Computed values

Calculations on Cs2TlHg2F7 (I4/mmm) with DFT (r2SCAN) yield a closest Hg–F contact distance of 2.25 Å, a closest Cs–F contact distance of 2.94 Å and a closest Tl–F contact distance of 3.13 Å. With r²SCAN+U, we obtain for NaCuPdF6 (P42nm) a closest Cu–F contact distance of 1.90 Å, a closest Pd–F contact distance of 1.93 Å and a closest Na–F contact distance of 2.12 Å. Calculations on intermetallic ScPdZn (I4mm, #107) with DFT (r2SCAN) yield a closest Pd–Zn contact distance of 2.75 Å and a closest Sc–Pd contact distance of 2.80 Å. With DFT (r2SCAN), we obtain for SrRhZnGa (R3m) a closest Rh–Ga contact distance of 2.51 Å, a closest Rh–Zn contact distance of 2.61 Å and a closest Sr–Rh contact distance of 3.08 Å. Calculations on CsSrTaO4 (P21/m) with DFT (r2SCAN) yield a closest Ta–O contact distance of 1.83 Å, a closest Sr–O contact distance of 2.46 Å and a closest Cs–O contact distance of 2.92 Å. With r²SCAN+rVV10, we obtain for AsCl<sub>3</sub> (P2<sub>1</sub>2<sub>1</sub>2<sub>1</sub>, #19) a closest As–Cl contact distance of 2.19 Å. Calculations on MgZr12Al3 (P4/mmm) with DFT (r2SCAN) yield a closest Zr–Al contact distance of 3.07 Å, a shortest Zr–Zr distance of 3.09 Å and a closest Mg–Zr contact distance of 3.11 Å. With DFT (r2SCAN), we obtain for the lanthanum palladium aluminum germanide La<sub>2</sub>Pd<sub>4</sub>AlGe<sub>3</sub> (P-4m2, #115) a closest Pd–Ge contact distance of 2.51 Å, a closest Pd–Al contact distance of 2.54 Å and a closest La–Ge contact distance of 3.31 Å.